Simulation summary

Task: estimate the r2SCAN result for Ni₂Y₂Si (Immm).
Answer: ΔE_f -0.64 eV atom⁻¹

Q: What does r2SCAN give for Al₂Ir₃Sr (P6/mmm)?
A: The DOS(E_F) is 0.54 per eV per atom.